First-principles data

Formula  System  Method  Remark  Log10 of the reaction probability per collision (100 °C, high-pressure limit)  Log10 of the reaction probability per collision (200 °C, high-pressure limit)  Log10 of the reaction probability per collision (300 °C, high-pressure limit)  Log10 of the reaction probability per collision (400 °C, high-pressure limit)
gas-phase protolysis SiH(CH3)3 + CH3C(O)OH → Si(CH3)3(OC(CH3)(O)) + H2  -  transition-state theory with Eckart tunneling on ωB97M-V//ωB97X-D3(BJ)  this method missed its lab check on rates  -20.6  -17.4  -15.3  -13.9
gas-phase protolysis Rh(hfac)(CO)2 + CH3CH(CH3)OH → Rh(CH3CH(CH3)O)(CO)2 + Hhfac  Hhfac: hexafluoroacetylacetone (enol), hfac: hexafluoroacetylacetonate  transition-state theory with Eckart tunneling on ωB97M-V//ωB97X-D3(BJ)  this method missed its lab check on rates; a lower saddle may exist  -24.6  -20.8  -18.2  -16.5
gas-phase protolytic release of cyclopentadiene from CpRh(butadiene) by CH3OH, leaving Rh(CH2CHCHCH2)(CH3O)  -  transition-state theory with Eckart tunneling on ωB97M-V//ωB97X-D3(BJ)  this method missed its lab check on rates  -24.8  -20.4  -17.7  -15.8